First-principles data

According to TASK, a (010)-oriented surface of Ti3Ir2NiInAl2 (space group Amm2, #38) (12.5 Å thin film) has an electronic DOS in a window of about ±0.2 eV centered on the Fermi energy of 0.635 states/eV per atom.